{"compound": "AuRuF6", "space_group": "No. 12", "method": "r²SCAN+rVV10", "Ru–F nearest-neighbor distance [Å]": 1.87, "Au–F nearest-neighbor distance [Å]": 2.14}